Simulation summary

amorphous InZnO_x (In/Zn = 1/3), O atom (bonded to 1 In and 3 Zn; 2.81 Å from the defect) at an O vacancy with one H 3.0 Å away (charge -1; as H on metal; the missing O was bonded to 1 In and 3 Zn; the metals nearest to the vacant site are Zn at 1.4 Å, Zn at 1.5 Å, In at 2.1 Å, Zn at 2.5 Å and Zn at 3.2 Å) | DFT-r2SCAN (remark: such values missed their lab check; a learned potential made the glass; it may ionize in a larger cell; metals trap two of the electrons, and in HSE06 such forms are almost never as stable as charge +1) | C_Q(¹⁷O): -3.49 MHz | EFG tensor asymmetry: 0.48
amorphous In-Ga-Zn-O (In:Ga:Zn = 1:4:1), O atom (bonded to 2 Ga and 1 Zn at 1.84 to 2.04 Å), defect-free, melt-quenched sample 6 | DFT-r2SCAN (remark: such values missed their lab check; a learned potential made the glass) | C_Q(¹⁷O): 4.18 MHz | EFG tensor asymmetry: 0.64